Computed values

[ωB97X-D3(BJ)] gaseous Sn(dmae)2⁺, doublet, cation of: bis(2-dimethylaminoethoxo)tin: net Hirshfeld charge on the Sn atom = 0.57 e, Hirshfeld charge on each 2-dimethylaminoethoxo ligand = 0.21 e, Hirshfeld Nα − Nβ for the Sn atom = 0.56, Hirshfeld spin population on each 2-dimethylaminoethoxo ligand = 0.22
[HSE06] h-boron nitride, complex formed by Mg substituting for B and H in an interstitial position, at the measured lattice, charge -1, spin 1/2, about Cs symmetry, nucleus: H with 1 N at 1.02 Å and 1 Mg at 2.07 Å, part of the defect, 4.12 Å from the atom with the most spin (remark: this charge is never the stable one): ¹H A-tensor principal component of least magnitude = 2.46 MHz, ¹H A-tensor principal component of second-largest magnitude = -3.02 MHz, ¹H HFC Azz (principal value of largest magnitude) = -5.50 MHz
[rev-vdW-DF2//r2SCAN+rVV10] NH2/NH3-terminated GaN(0001) (3:1, one ligand on every top Ga) after NH2-to-Cl exchange at 1.0 sites/nm², reaction NH2(surface) + HCl(g) → Cl(surface) + NH3(g), simulation cell with a 1.05 nm² cross-section parallel to the surface (remark: not checked against measurements; the polar slab has an unscreened field): average reaction energy from zero to this coverage = -1.29 eV
[r2SCAN+rVV10//rev-vdW-DF2] the reaction ZrCl4* + AlCl3* → AlCl4* + ZrCl3* on Al-terminated D023-ZrAl3(110) (remark: the same calculation in rev-vdW-DF2 missed its lab check; a much lower path may exist; further bonds break past the saddle): ΔE‡ from the separately adsorbed reactants = 2.05 eV